First-principles data

| compound | symmetry | method | mean atomic volume [Å3/atom] |
|---|---|---|---|
| ordered MgS₀.₅Te₀.₅ | I-42d | MS1 | 27.9 |